Computed values

zinc-blende BeTe (110)/cubic ZrO2 (110) heterointerface; r2SCAN+rVV10 with HSE06 band edges; valence offset (film less substrate) 2.76 eV; conduction offset (film less substrate) 0.153 eV
trigonal SrMg2Sb2 (0001)/hexagonal MoS2 (0001) heterointerface; r2SCAN+rVV10 with HSE06 band edges; valence offset (film less substrate) 1.18 eV; conduction offset (film less substrate) 1.03 eV
trigonal HfSe2 (0001)/orthorhombic Ag3PS4 (010) heterointerface; r2SCAN+rVV10 with HSE06 band edges; valence offset (film less substrate) 0.0187 eV; conduction offset (film less substrate) -1.28 eV
cubic ScN (100)/hexagonal BN (0001) heterointerface; r2SCAN+rVV10 with HSE06 band edges; valence offset (film less substrate) 2.97 eV; conduction offset (film less substrate) -1.62 eV
cubic AgCl (110)/fergusonite NdNbO4 (010) heterointerface; r2SCAN+rVV10 with HSE06 band edges (remark: 4f levels left out); valence offset (film less substrate) 1.53 eV; conduction offset (film less substrate) -1.30 eV
trigonal MgAl2C2 (0001)/trigonal La2O3 (0001) heterointerface; r2SCAN+rVV10 with HSE06 band edges; valence offset (film less substrate) 2.77 eV; conduction offset (film less substrate) 0.0204 eV
Fd-3m Ge(110) on Fd-3m Si(110), fit 3; r2SCAN+rVV10 with HSE06 band edges; valence offset (film less substrate) 0.919 eV; conduction offset (film less substrate) 0.475 eV [experiment: the interface of Ge with Si (amorphous): conduction band offset 0.5 eV (Si's edge is the higher, film, a-Si/a-Ge, from optical gaps and measured zero valence offset); the interface of Si with Ge: valence band offset 0.4 eV (Ge's edge is the higher, (111) face, thin Si overlayer on (111) Ge, probably not pseudomorphic, photoemission spectroscopy)]
cubic KNiF3 (100)/tetragonal Bi2OS2 (001) heterointerface; r2SCAN+rVV10 with HSE06 band edges; valence offset (film less substrate) -1.76 eV; conduction offset (film less substrate) 3.55 eV
cubic CuBr (111)A/rhombohedral Al2O3 (0001) heterointerface; r2SCAN+rVV10 with HSE06 band edges; valence offset (film less substrate) 2.25 eV; conduction offset (film less substrate) -3.76 eV
cubic Ca3BiN (110)/rhombohedral Al2O3 (01-12) heterointerface, coincidence cell 2; r2SCAN+rVV10 with HSE06 band edges; valence offset (film less substrate) 4.35 eV; conduction offset (film less substrate) -3.13 eV
h-YInO3 (10-10)/cubic ScNiSb (110) heterointerface; r2SCAN+rVV10 with HSE06 band edges; valence offset (film less substrate) -3.18 eV; conduction offset (film less substrate) 0.0292 eV
tetragonal MnF2 (110)/tetragonal HfO2 (101) heterointerface; r2SCAN+rVV10 with HSE06 band edges; valence offset (film less substrate) 1.61 eV; conduction offset (film less substrate) 0.128 eV
tetragonal HfO2 (001)/cubic CdSe (110) heterointerface, coincidence cell 2; r2SCAN+rVV10 with HSE06 band edges; valence offset (film less substrate) -2.55 eV; conduction offset (film less substrate) 2.37 eV
rhombohedral KLaTe2 (10-14)/cubic BP (110) heterointerface; r2SCAN+rVV10 with HSE06 band edges; valence offset (film less substrate) -0.0129 eV; conduction offset (film less substrate) -0.00409 eV
orthorhombic ScAlN2 (110) [wurtzite (10-10)]/trigonal SiO2 (01-11) heterointerface; r2SCAN+rVV10 with HSE06 band edges; valence offset (film less substrate) 3.18 eV; conduction offset (film less substrate) -0.473 eV
PbFCl-type LaSF (001)/cubic Si (100) heterointerface; r2SCAN+rVV10 with HSE06 band edges; valence offset (film less substrate) -1.99 eV; conduction offset (film less substrate) -0.754 eV
cubic BP (110)/hexagonal PbI2 (0001) [4H polytype] heterointerface; r2SCAN+rVV10 with HSE06 band edges; valence offset (film less substrate) 0.495 eV; conduction offset (film less substrate) 0.247 eV
C2/m MnPS3(001) on Fd-3m Si(110), fit 2; r2SCAN+rVV10 with HSE06 band edges; valence offset (film less substrate) -1.41 eV; conduction offset (film less substrate) 0.466 eV
TiO2 (110) [P42/mnm]/SiC (110) [F-43m] heterointerface; r2SCAN+rVV10 with HSE06 band edges; valence offset (film less substrate) -1.39 eV; conduction offset (film less substrate) -0.237 eV
α-Mg3Sb2 (01-11)/stannite Cu2CdGeTe4 (001) heterointerface, coincidence cell 2; r2SCAN+rVV10 with HSE06 band edges; valence offset (film less substrate) -0.419 eV; conduction offset (film less substrate) -0.427 eV
P-3m1 Ho2O2Se(0001) on Pnnm FeAs2(010); r2SCAN+rVV10 with HSE06 band edges (remark: 4f levels left out); valence offset (film less substrate) 0.0497 eV; conduction offset (film less substrate) 1.69 eV
orthorhombic LaInO3 (100)/cubic Ba2MgWO6 (110) heterointerface; r2SCAN+rVV10 with HSE06 band edges; valence offset (film less substrate) -0.0358 eV; conduction offset (film less substrate) 0.0250 eV
C2/c MgGeO3(110) on Fddd RuAl2(111); r2SCAN+rVV10 with HSE06 band edges; valence offset (film less substrate) -4.72 eV; conduction offset (film less substrate) -0.728 eV
rhombohedral ZnTiO3 (0001)/hexagonal BN (0001) heterointerface; r2SCAN+rVV10 with HSE06 band edges; valence offset (film less substrate) 0.507 eV; conduction offset (film less substrate) -0.249 eV
Fm-3m PbS(100) on Amm2 BaTiO3(010), fit 2; r2SCAN+rVV10 with HSE06 band edges; valence offset (film less substrate) 2.66 eV; conduction offset (film less substrate) -0.414 eV
Fm-3m PbS(110) on Fd-3m La2Hf2O7(110); r2SCAN+rVV10 with HSE06 band edges; valence offset (film less substrate) 2.35 eV; conduction offset (film less substrate) -3.11 eV
β-YSF (0001)/hexagonal In2Se3 (10-10) heterointerface; r2SCAN+rVV10 with HSE06 band edges; valence offset (film less substrate) -0.969 eV; conduction offset (film less substrate) 0.699 eV
Fm-3m K2SnCl6(110) on I-42d CuInSe2(110); r2SCAN+rVV10 with HSE06 band edges; valence offset (film less substrate) -3.16 eV; conduction offset (film less substrate) -0.208 eV
tetragonal NiF2 (100)/hexagonal MoTe2 (0001) heterointerface; r2SCAN+rVV10 with HSE06 band edges; valence offset (film less substrate) -3.74 eV; conduction offset (film less substrate) 1.04 eV
spinel ZnAl2S4 (110)/tetragonal BaTiO3 (110) heterointerface; r2SCAN+rVV10 with HSE06 band edges; valence offset (film less substrate) 0.716 eV; conduction offset (film less substrate) 0.844 eV
orthorhombic Sb2S3 (101)/cubic SiGe (110) heterointerface, coincidence cell 2; r2SCAN+rVV10 with HSE06 band edges; valence offset (film less substrate) -0.857 eV; conduction offset (film less substrate) -0.0802 eV
TiO2 (101) [I41/amd]/orthorhombic MoO3 (100) heterointerface, coincidence cell 2; r2SCAN+rVV10 with HSE06 band edges; valence offset (film less substrate) 1.66 eV; conduction offset (film less substrate) 2.05 eV